Computed values

According to rev-vdW-DF2, an ordered monolayer of the phosphonic acid C6H6F9O3P (R-PO(OH)2 → RPO3H* + H*, R = 1H,1H,2H,2H-perfluorohexyl, H* on a surface anion) on pristine (1̄11) facet of monoclinic-phase ZrO₂ (Γ = 2.25 molecules nm⁻², 1/cell) (remark: this kind of calculation missed its lab check; such tilts were far too large; protons moved, so the layer isn't quite the equation's product) has an angle between the chain axis and the surface normal of 62 deg. According to rev-vdW-DF2, an ordered monolayer of the phosphonic acid C6H6F9O3P (R-PO(OH)2 → RPO3H* + ½ H2, R = 1H,1H,2H,2H-perfluorohexyl) on clean (100) facet of TiN (Γ = 2.8 molecules nm⁻², 1/cell) (remark: this kind of calculation missed its lab check; such tilts were far too large) has an angle between the chain axis and the surface normal of 54 deg. According to rev-vdW-DF2, an ordered monolayer of the alcohol C12H26O (R-OH → RO* + H*, R = dodecyl, H* on a surface anion) on adsorbate-free rutile-type TiO₂(110) (Γ = 2.61 molecules nm⁻², 1/cell) (remark: this kind of calculation missed its lab check; sensitive to the slab's thickness; such tilts were far too large) has an angle between the chain axis and the surface normal of 63 deg. At the rev-vdW-DF2 level, an ordered monolayer of the phosphonic acid C6H6F9O3P (R-PO(OH)2 → RPO3H* + H*, R = 1H,1H,2H,2H-perfluorohexyl, H* on a surface anion) on pristine (001) facet of monoclinic-phase HfO₂ (Γ = 3.79 molecules nm⁻², 1/cell) (remark: this kind of calculation missed its lab check; such tilts were far too large) shows an angle between the chain axis and the surface normal of 26 deg. According to rev-vdW-DF2, an ordered monolayer of the alcohol C10H5F17O (R-OH → RO* + ½ H2, R = 1H,1H,2H,2H-perfluorodecyl) on bare W(110) (2.36 molecules per nm², 1 per cell) (remark: this kind of calculation missed its lab check; such tilts were far too large) has an angle between the chain axis and the surface normal of 56 deg. At the rev-vdW-DF2 level, an ordered monolayer of the alcohol C8H18O (R-OH → RO* + H*, R = octyl, H* on a surface anion) on bare β-Ga₂O₃(010) (Γ = 1.46 molecules nm⁻², 1/cell) (remark: this kind of calculation missed its lab check; such tilts were far too large; includes a rearrangement of the surface) shows an angle between the chain axis and the surface normal of 82 deg.